Relaxed structures from a DFT study of SiHCl2 adsorbed on Si-terminated CoSi2(111) precovered with 3.4 (EtCp) per nm²

They can include metastable forms and reference structures, such as a clean host or a free molecule. Learned potentials proposed many of the starting structures, and made any amorphous part.

A slab (C35Cl2Co48H46Si97), relaxed in rev-vdW-DF2 with the first 72 atoms held:
228
Lattice="13.1029 0 0 -6.5515 11.3475 0 0 0 30" pbc="T T F"
Si 4.368 0 6
Si 10.919 0 6
Si 1.092 1.891 6
Si 7.643 1.891 6
Si -2.184 3.783 6
Si 4.368 3.783 6
Si 1.092 5.674 6
Si 7.643 5.674 6
Si -2.184 7.565 6
Si 4.368 7.565 6
Si -5.46 9.456 6
Si 1.092 9.456 6
Co 2.184 0 6.772
Co 8.735 0 6.772
Co -1.092 1.891 6.772
Co 5.46 1.891 6.772
Co 2.184 3.783 6.772
Co 8.735 3.783 6.772
Co -1.092 5.674 6.772
Co 5.459 5.674 6.772
Co -4.368 7.565 6.772
Co 2.184 7.565 6.772
Co -1.092 9.456 6.772
Co 5.459 9.456 6.772
Si 0 0 7.544
Si 6.551 0 7.544
Si 3.276 1.891 7.544
Si 9.827 1.891 7.544
Si 0 3.783 7.544
Si 6.551 3.783 7.544
Si -3.276 5.674 7.544
Si 3.276 5.674 7.544
Si 0 7.565 7.544
Si 6.551 7.565 7.544
Si -3.276 9.456 7.544
Si 3.276 9.456 7.544
Si 2.184 0 9.088
Si 8.735 0 9.088
Si -1.092 1.891 9.088
Si 5.46 1.891 9.088
Si 2.184 3.783 9.088
Si 8.735 3.783 9.088
Si -1.092 5.674 9.088
Si 5.459 5.674 9.088
Si -4.368 7.565 9.088
Si 2.184 7.565 9.088
Si -1.092 9.456 9.088
Si 5.459 9.456 9.088
Co 0 0 9.861
Co 6.551 0 9.861
Co 3.276 1.891 9.861
Co 9.827 1.891 9.861
Co 0 3.783 9.861
Co 6.551 3.783 9.861
Co -3.276 5.674 9.861
Co 3.276 5.674 9.861
Co 0 7.565 9.861
Co 6.551 7.565 9.861
Co -3.276 9.456 9.861
Co 3.276 9.456 9.861
Si 4.368 0 10.633
Si 10.919 0 10.633
Si 1.092 1.891 10.633
Si 7.643 1.891 10.633
Si -2.184 3.783 10.633
Si 4.368 3.783 10.633
Si 1.092 5.674 10.633
Si 7.643 5.674 10.633
Si -2.184 7.565 10.633
Si 4.368 7.565 10.633
Si -5.46 9.456 10.633
Si 1.092 9.456 10.633
Si 6.555 0.008 12.182
Si 3.299 1.898 12.168
Si 9.82 1.884 12.171
Si -0.002 3.802 12.171
Si 6.567 3.763 12.183
Si 3.302 5.686 12.17
Si 9.818 5.673 12.169
Si 0.002 7.596 12.185
Si 6.56 7.551 12.186
Si -3.304 9.451 12.17
Si 3.272 9.467 12.173
Si 6.536 11.336 12.177
Co 1.105 1.896 12.897
Co 1.105 5.701 12.923
Co -2.184 11.337 12.939
Co 7.655 1.872 12.976
Co 4.386 3.788 12.956
Co 10.908 3.79 12.969
Co 7.649 5.658 12.951
Co -2.193 7.575 12.951
Co 4.384 7.596 12.956
Co 1.105 9.482 12.983
Co 7.613 9.453 12.963
Co 4.35 11.333 12.98
Si -1.081 1.891 13.587
Si -1.083 5.692 13.637
Si 5.455 1.887 13.695
Si 2.197 3.796 13.652
Si 8.713 3.771 13.746
Si 5.463 5.672 13.691
Si 2.199 7.578 13.681
Si 8.726 7.552 13.688
Si -1.098 9.458 13.674
Si -4.372 11.341 13.658
Si 8.737 0.018 13.8
Si 5.453 9.466 13.791
Si 1.164 1.883 15.17
Si 1.135 5.718 15.212
Si 7.604 1.89 15.296
Si 4.333 3.768 15.32
Si 10.812 3.807 15.273
Si 7.621 5.58 15.291
Si -2.224 7.593 15.286
Si 4.394 7.582 15.259
Si 7.629 9.418 15.276
Si 1.104 9.496 15.288
Si -2.243 11.316 15.264
Si 4.354 11.332 15.283
Co -1.04 1.913 15.82
Co 2.145 3.795 15.933
Co -1.083 5.677 15.902
Co -4.392 11.317 15.942
Co 5.409 1.852 15.965
Co 5.412 5.683 15.964
Co 8.7 7.506 15.97
Co 2.218 7.606 15.982
Co -1.091 9.459 15.952
Co 8.652 3.72 16.141
Co 8.737 0.038 16.203
Co 5.453 9.475 16.251
Si 0.024 0.095 16.544
Si -0.02 3.792 16.47
Si 0.007 7.545 16.54
Si 6.489 0.01 16.629
Si 6.548 7.487 16.627
Si 9.992 1.929 16.712
Si -3.223 5.696 16.742
Si 3.265 9.451 16.702
Si 3.246 1.875 16.782
Si 3.247 5.691 16.805
Si -3.337 9.424 16.785
Si 6.414 3.764 16.852
C 1.453 3.788 17.941
C 9.084 3.597 18.16
C 7.913 0.141 18.283
C 2.631 10.693 18.322
C 2.241 2.56 18.433
Si 6.144 9.54 18.413
H 7.9 1.211 18.497
H 0.49 3.768 18.513
C 9.781 4.903 18.541
C 2.219 5.014 18.461
H 1.605 1.685 18.647
C 10.046 2.466 18.553
H 4.923 4.117 18.622
H -1.782 9.259 18.569
H 7.613 9.416 18.593
H 3.567 11.189 18.591
H 8.133 3.464 18.669
H 1.579 5.888 18.663
C -2.863 9.447 18.711
C 5.993 3.9 18.78
C 0.363 10.667 18.948
H 3.735 0.357 19.044
C 2.287 9.45 19.008
H 9.133 5.559 19.141
H 9.614 1.716 19.234
C 11.199 3.147 19.173
C -2.069 4.491 19.233
H -0.532 5.944 19.198
H 6.762 5.993 19.242
H 3.019 8.714 19.34
C 0.935 9.445 19.349
H -0.605 11.033 19.287
H 5.727 1.723 19.359
H -3.482 7.364 19.372
C -3.131 10.729 19.415
H -1.091 2.596 19.646
C 6.166 2.684 19.614
C 2.953 3.11 19.604
C 6.679 4.957 19.564
H -0.56 7.954 19.584
C -3.473 8.425 19.595
Cl 5.818 11.334 19.596
C 2.918 4.471 19.652
C -1.183 5.455 19.948
Cl 5.404 8.167 19.869
C 0.259 8.398 20.169
H 3.474 2.488 20.332
H 4.399 5.813 20.392
H -1.81 6.266 20.357
H 0.977 7.587 20.37
C -3.821 10.483 20.57
C 6.874 3.002 20.735
H 0.366 4.09 20.71
C 7.207 4.423 20.706
C 3.461 5.345 20.736
C -4.018 9.043 20.678
H 2.758 6.186 20.886
H 1.922 1.045 21.115
C -0.343 4.85 21.073
H -1.069 9.713 21.301
H 8.234 6.162 21.382
H 7.165 2.308 21.527
H -4.56 8.56 21.493
C -0.31 8.94 21.486
C 2.278 0.124 21.604
H 0.248 5.628 21.58
C 8.047 5.131 21.725
H -0.99 4.372 21.825
H 9.036 4.635 21.782
H 4.483 3.858 21.962
H 4.252 0.923 22.097
C 3.705 4.628 22.062
H -0.792 8.135 22.061
H 0.488 9.378 22.105
H -5.142 11.057 22.142
H 2.785 4.142 22.425
C 3.388 0.471 22.608
H 4.04 5.341 22.829
C 7.421 5.164 23.125
H 6.476 5.725 23.113
H -2.806 10.917 23.129
H 3.029 1.184 23.366
H 7.203 4.149 23.49
H 8.097 5.644 23.847

A slab (C35Cl2Co48H46Si97), relaxed in rev-vdW-DF2 with the first 72 atoms held:
228
Lattice="13.1029 0 0 -6.5515 11.3475 0 0 0 30" pbc="T T F"
Si 4.368 0 6
Si 10.919 0 6
Si 1.092 1.891 6
Si 7.643 1.891 6
Si -2.184 3.783 6
Si 4.368 3.783 6
Si 1.092 5.674 6
Si 7.643 5.674 6
Si -2.184 7.565 6
Si 4.368 7.565 6
Si -5.46 9.456 6
Si 1.092 9.456 6
Co 2.184 0 6.772
Co 8.735 0 6.772
Co -1.092 1.891 6.772
Co 5.46 1.891 6.772
Co 2.184 3.783 6.772
Co 8.735 3.783 6.772
Co -1.092 5.674 6.772
Co 5.459 5.674 6.772
Co -4.368 7.565 6.772
Co 2.184 7.565 6.772
Co -1.092 9.456 6.772
Co 5.459 9.456 6.772
Si 0 0 7.544
Si 6.551 0 7.544
Si 3.276 1.891 7.544
Si 9.827 1.891 7.544
Si 0 3.783 7.544
Si 6.551 3.783 7.544
Si -3.276 5.674 7.544
Si 3.276 5.674 7.544
Si 0 7.565 7.544
Si 6.551 7.565 7.544
Si -3.276 9.456 7.544
Si 3.276 9.456 7.544
Si 2.184 0 9.088
Si 8.735 0 9.088
Si -1.092 1.891 9.088
Si 5.46 1.891 9.088
Si 2.184 3.783 9.088
Si 8.735 3.783 9.088
Si -1.092 5.674 9.088
Si 5.459 5.674 9.088
Si -4.368 7.565 9.088
Si 2.184 7.565 9.088
Si -1.092 9.456 9.088
Si 5.459 9.456 9.088
Co 0 0 9.861
Co 6.551 0 9.861
Co 3.276 1.891 9.861
Co 9.827 1.891 9.861
Co 0 3.783 9.861
Co 6.551 3.783 9.861
Co -3.276 5.674 9.861
Co 3.276 5.674 9.861
Co 0 7.565 9.861
Co 6.551 7.565 9.861
Co -3.276 9.456 9.861
Co 3.276 9.456 9.861
Si 4.368 0 10.633
Si 10.919 0 10.633
Si 1.092 1.891 10.633
Si 7.643 1.891 10.633
Si -2.184 3.783 10.633
Si 4.368 3.783 10.633
Si 1.092 5.674 10.633
Si 7.643 5.674 10.633
Si -2.184 7.565 10.633
Si 4.368 7.565 10.633
Si -5.46 9.456 10.633
Si 1.092 9.456 10.633
Si 0.007 0.018 12.181
Si 3.275 1.898 12.165
Si 9.854 1.886 12.166
Si 0.016 3.812 12.177
Si 6.548 3.779 12.174
Si -3.261 5.672 12.167
Si 3.276 5.688 12.176
Si 0.006 7.554 12.183
Si 6.529 7.576 12.181
Si 3.281 9.447 12.171
Si -3.305 9.454 12.166
Si 0.013 11.308 12.183
Co 1.105 1.917 12.943
Co 7.654 1.869 12.91
Co 7.648 5.683 12.905
Co -2.186 7.574 12.94
Co -2.185 11.334 12.94
Co -2.162 3.785 12.954
Co 4.357 3.783 12.973
Co 1.113 5.694 12.985
Co 4.35 7.583 12.997
Co 1.12 9.415 13
Co 7.605 9.46 12.962
Co 4.387 11.324 12.959
Si 2.178 0.009 13.645
Si 5.471 1.874 13.617
Si 8.746 3.781 13.636
Si 5.468 5.682 13.644
Si -1.083 1.9 13.674
Si -1.092 5.683 13.7
Si -4.372 7.577 13.678
Si -1.086 9.447 13.666
Si 2.198 11.339 13.659
Si 2.169 3.802 13.751
Si 2.203 7.538 13.838
Si 5.445 9.453 13.807
Si 7.682 1.871 15.194
Si 7.709 5.706 15.188
Si 1.082 2.004 15.262
Si 4.272 3.798 15.271
Si 10.877 3.818 15.313
Si 1.054 5.684 15.301
Si -2.245 7.607 15.264
Si 4.366 7.595 15.319
Si 1.15 9.4 15.313
Si 7.616 9.474 15.275
Si -2.204 11.31 15.259
Si 4.397 11.342 15.266
Co 2.152 0.044 15.905
Co 5.458 1.903 15.88
Co 11.992 1.902 15.939
Co 8.685 3.789 15.914
Co 5.519 5.678 15.899
Co -1.056 9.45 15.941
Co 2.21 11.336 15.939
Co -1.15 5.73 15.97
Co -4.382 7.597 15.975
Co 2.099 3.878 16.164
Co 2.236 7.489 16.296
Co 5.449 9.465 16.276
Si 6.56 0.044 16.5
Si 6.537 3.783 16.471
Si 0.016 0.101 16.587
Si 3.296 1.855 16.617
Si -0.033 7.546 16.611
Si 6.586 7.504 16.623
Si 9.833 1.899 16.741
Si -0.153 3.814 16.848
Si 3.488 5.578 16.844
Si 9.791 5.675 16.85
Si -3.321 9.516 16.756
Si 3.25 9.525 16.784
C 8.074 3.74 17.915
C 2.473 4.007 18.188
C 1.37 7.438 18.344
C 2.708 8.055 18.294
C 8.866 2.505 18.399
C 3.028 2.605 18.404
Si 6.134 9.536 18.444
H 7.087 3.667 18.453
C 8.787 4.958 18.52
H -1.666 9.687 18.456
H 8.218 1.631 18.571
H -1.657 3.505 18.613
H 1.242 6.385 18.608
H 3.615 7.525 18.587
H 1.522 4.2 18.678
C 3.526 4.974 18.72
H 8.122 5.816 18.716
C -2.75 9.579 18.652
H -5.502 9.69 18.66
C -0.603 3.805 18.768
C 2.549 9.445 18.782
H 2.291 1.938 18.878
H -2.888 7.333 19.017
C 0.497 8.43 18.978
H -0.985 6.016 19.082
C 4.283 2.808 19.157
C 1.188 9.606 19.209
H 6.535 0.033 19.294
H 3.467 0.367 19.331
H -0.51 8.207 19.331
H 3.35 9.975 19.301
C 4.555 4.125 19.365
H 3.15 5.767 19.38
C -3.092 8.336 19.388
H 0.155 1.799 19.534
H 4.889 1.984 19.54
C -0.539 5.106 19.48
C -3.234 10.662 19.539
C 9.502 3.017 19.634
C 0.049 2.864 19.717
C 9.408 4.371 19.746
H 6.36 5.223 19.748
Cl 5.369 11.084 19.739
Cl 5.764 7.897 19.79
C 0.675 10.805 19.946
H 8.075 0.13 20.16
C 5.593 4.655 20.303
H 9.959 2.36 20.377
C -3.729 8.674 20.543
H 6.795 2.845 20.615
C 0.071 4.953 20.693
C -3.804 10.124 20.657
C 0.433 3.548 20.831
H -2.658 5.958 20.759
H 5.104 5.418 20.936
C 9.697 5.179 20.973
H 2.17 6.894 21.02
H -0.936 9.831 21.068
H 2.586 1.544 21.216
C 6.241 3.598 21.196
H 8.767 5.733 21.21
H -4.136 7.985 21.283
C -0.043 10.445 21.253
H -0.277 6.904 21.499
H 0.932 3.124 21.704
C 0.307 6 21.74
H -5.491 10.914 21.694
H 6.181 0.009 21.775
H 5.479 3.071 21.792
C -4.397 10.838 21.834
H 6.956 4.064 21.889
C 1.787 6.377 21.913
H 0.631 9.888 21.921
H -2.035 3.824 21.992
C 2.742 0.881 22.079
H 2.408 5.483 22.081
C 10.132 4.367 22.189
H 3.826 0.821 22.26
H 9.366 3.628 22.471
H -0.078 5.625 22.705
H -4.257 10.212 22.733
H 1.923 7.052 22.771
H 2.276 1.356 22.955
H -2.805 5.027 23.053

A slab (C35Cl2Co48H46Si97), relaxed in rev-vdW-DF2 with the first 72 atoms held:
228
Lattice="13.1029 0 0 -6.5515 11.3475 0 0 0 30" pbc="T T F"
Si 4.368 0 6
Si 10.919 0 6
Si 1.092 1.891 6
Si 7.643 1.891 6
Si -2.184 3.783 6
Si 4.368 3.783 6
Si 1.092 5.674 6
Si 7.643 5.674 6
Si -2.184 7.565 6
Si 4.368 7.565 6
Si -5.46 9.456 6
Si 1.092 9.456 6
Co 2.184 0 6.772
Co 8.735 0 6.772
Co -1.092 1.891 6.772
Co 5.46 1.891 6.772
Co 2.184 3.783 6.772
Co 8.735 3.783 6.772
Co -1.092 5.674 6.772
Co 5.459 5.674 6.772
Co -4.368 7.565 6.772
Co 2.184 7.565 6.772
Co -1.092 9.456 6.772
Co 5.459 9.456 6.772
Si 0 0 7.544
Si 6.551 0 7.544
Si 3.276 1.891 7.544
Si 9.827 1.891 7.544
Si 0 3.783 7.544
Si 6.551 3.783 7.544
Si -3.276 5.674 7.544
Si 3.276 5.674 7.544
Si 0 7.565 7.544
Si 6.551 7.565 7.544
Si -3.276 9.456 7.544
Si 3.276 9.456 7.544
Si 2.184 0 9.088
Si 8.735 0 9.088
Si -1.092 1.891 9.088
Si 5.46 1.891 9.088
Si 2.184 3.783 9.088
Si 8.735 3.783 9.088
Si -1.092 5.674 9.088
Si 5.459 5.674 9.088
Si -4.368 7.565 9.088
Si 2.184 7.565 9.088
Si -1.092 9.456 9.088
Si 5.459 9.456 9.088
Co 0 0 9.861
Co 6.551 0 9.861
Co 3.276 1.891 9.861
Co 9.827 1.891 9.861
Co 0 3.783 9.861
Co 6.551 3.783 9.861
Co -3.276 5.674 9.861
Co 3.276 5.674 9.861
Co 0 7.565 9.861
Co 6.551 7.565 9.861
Co -3.276 9.456 9.861
Co 3.276 9.456 9.861
Si 4.368 0 10.633
Si 10.919 0 10.633
Si 1.092 1.891 10.633
Si 7.643 1.891 10.633
Si -2.184 3.783 10.633
Si 4.368 3.783 10.633
Si 1.092 5.674 10.633
Si 7.643 5.674 10.633
Si -2.184 7.565 10.633
Si 4.368 7.565 10.633
Si -5.46 9.456 10.633
Si 1.092 9.456 10.633
Si 0.01 0.036 12.184
Si 3.292 1.893 12.179
Si 9.827 1.884 12.17
Si 0.013 3.816 12.171
Si 6.542 3.766 12.189
Si -3.269 5.677 12.164
Si 3.281 5.687 12.177
Si 0.017 7.55 12.178
Si 6.538 7.583 12.181
Si -3.287 9.462 12.171
Si 3.281 9.456 12.171
Si 0.01 11.319 12.171
Co 1.116 1.942 12.949
Co 7.638 1.863 12.945
Co -2.178 3.783 12.933
Co 7.647 5.684 12.909
Co -2.18 7.574 12.929
Co 1.118 9.431 12.946
Co -2.173 11.337 12.944
Co 4.375 11.338 12.947
Co 4.345 3.785 12.977
Co 1.129 5.678 13.022
Co 4.353 7.585 12.978
Co 7.628 9.477 12.95
Si 8.733 3.774 13.648
Si 5.469 5.679 13.643
Si 2.19 0.023 13.658
Si -1.087 1.913 13.66
Si 5.466 1.871 13.698
Si -1.099 5.674 13.652
Si -4.374 7.582 13.675
Si -1.09 9.452 13.704
Si 2.189 11.344 13.724
Si 2.189 3.796 13.809
Si 2.199 7.557 13.802
Si 5.459 9.472 13.764
Si 10.924 0.023 15.239
Si 7.712 5.704 15.199
Si -2.256 7.577 15.237
Si 1.082 9.457 15.192
Si 7.683 1.814 15.267
Si 1.086 1.994 15.263
Si 4.32 3.784 15.284
Si 10.853 3.803 15.284
Si 1.134 5.62 15.338
Si 4.4 7.557 15.267
Si -5.46 9.482 15.268
Si -2.165 11.267 15.275
Co 2.165 0.063 15.916
Co 11.98 1.897 15.921
Co 8.671 3.779 15.928
Co -1.113 5.697 15.9
Co 5.525 5.664 15.908
Co 5.459 1.864 15.986
Co -4.369 7.602 15.98
Co -1.071 9.412 16.025
Co 2.178 11.272 16.083
Co 5.459 9.467 16.2
Co 2.181 3.817 16.292
Co 2.211 7.559 16.26
Si -0.049 7.525 16.441
Si 6.528 3.758 16.535
Si 3.314 9.486 16.549
Si 0.026 0.109 16.57
Si 3.311 1.849 16.629
Si 6.594 7.511 16.632
Si 6.502 0.041 16.815
Si 9.842 1.904 16.772
Si -0.169 3.789 16.816
Si 3.459 5.703 16.819
Si 9.808 5.679 16.826
Si -3.359 9.542 16.796
C 8.126 3.787 17.928
C -0.086 8.806 18.01
C 1.991 10.201 18.046
C 1.152 7.869 18.07
C 2.374 8.675 18.107
C 2.301 4.397 18.246
C 0.46 10.233 18.337
C 8.929 2.57 18.435
C 2.742 2.987 18.378
Si 5.886 9.598 18.41
H -1.709 3.562 18.541
H 7.131 3.705 18.466
C 8.811 5.018 18.53
H 8.28 1.7 18.611
H 1.316 4.722 18.57
H -2.051 10.082 18.615
H 1.97 2.281 18.703
C -0.667 3.877 18.731
H 8.141 5.878 18.694
H 1.079 7.003 18.738
H -0.849 8.481 18.726
C -3.106 9.775 18.732
C 3.414 5.262 18.75
H 3.143 8.37 18.828
H 7.31 9.769 18.802
H 2.566 10.776 18.78
H -1.068 6.104 18.924
C 4.012 3.052 19.13
H -2.913 7.553 19.216
H 2.746 0.517 19.282
H 3.153 6.162 19.317
C 4.38 4.346 19.374
C -0.636 5.214 19.38
H 4.553 2.164 19.461
C -3.243 8.538 19.542
Cl 4.944 11.179 19.544
H 0.027 1.907 19.642
C -3.755 10.818 19.565
C 9.526 3.102 19.682
H 6.234 5.366 19.693
Cl 5.375 8.002 19.747
C -0.053 2.987 19.752
C 9.407 4.456 19.777
C 0.197 10.439 19.843
H 6.671 1.248 19.898
H -0.874 10.275 20.046
C 5.463 4.836 20.281
C 7.147 0.425 20.449
H 8.235 0.587 20.447
H 9.972 2.461 20.445
H 0.726 9.617 20.368
H 6.745 3.098 20.632
C -0.061 5.125 20.616
C -3.888 8.845 20.702
C -4.181 10.271 20.741
C 0.301 3.73 20.839
H -2.71 6.065 20.805
H 5.015 5.627 20.907
C 9.641 5.285 21.003
H 2.081 7.013 20.991
C 6.102 3.791 21.188
H 8.7 5.837 21.195
H -0.401 7.134 21.261
H 2.429 1.646 21.424
H 6.808 0.485 21.494
H -4.161 8.146 21.494
C 0.132 6.232 21.608
H -5.899 11.185 21.627
H 5.338 3.2 21.717
H 0.768 3.351 21.748
H 6.737 4.281 21.941
C 1.604 6.575 21.88
C -4.844 10.98 21.887
H -2.122 3.957 22.095
C 10.033 4.493 22.247
H 2.179 5.677 22.157
C 2.407 0.941 22.269
H 9.263 3.749 22.503
H 3.449 0.752 22.569
H -0.344 5.939 22.562
H 1.695 7.304 22.699
H -4.874 10.306 22.759
H 1.892 1.436 23.107
H -2.949 5.164 23.11
